Computed values

karelianite (V2O3), H atom occupying an O lattice site, 16.7% H; rSCAN; spin polarization around the Fermi energy 96.79 %; total spin magnetic moment of the cell 9 μ_B; maximum atom-resolved spin moment 2.145 μ_B
MgFe4Sn6(001) surface [I-42m], 9.5 Å film; r2SCAN+rVV10 (remark: doubtful); spin polarization around the Fermi energy -41.76 %
Fe11Si5 [Pm-3m], Ge atom occupying a Si lattice site (site 2 of 3), 1 in 10; LDA (remark: doubtful: the average over energy may be far from the value at the Fermi level itself, and can even change the other way); spin polarization around the Fermi energy 23.19 %
Fe6NiGaN2 [Fm-3m], neutral Ni antisite on the Ga site, 40-atom cell; SOGGA (remark: doubtful: the result may owe much to the strain of another method's geometry); spin polarization around the Fermi energy -44.04 %; total spin magnetic moment of the cell 54.2 μ_B; maximum atom-resolved spin moment 2.209 μ_B
Cr8N [P4_2/mnm], neutral N-site vacancy, 36-atom cell; r2SCAN+rVV10 (remark: doubtful); spin polarization around the Fermi energy -18.06 %; total spin magnetic moment of the cell 1.718 μ_B; maximum atom-resolved spin moment 2.210 μ_B
CoNi2Cu2Al5 [P4mm], (110) surface, 6.1 Å film; r²SCAN; spin polarization around the Fermi energy 4.18 %; maximum atom-resolved spin moment 1.218 μ_B
NbMoSeTe3 [P3m1]; r2SCAN+rVV10; spin polarization around the Fermi energy -20.68 %; maximum atom-resolved spin moment 0.577 μ_B
CoCu7(010) surface [P2_1/m], 3.7 Å film; HSEsol (remark: doubtful); spin polarization around the Fermi energy 13.56 %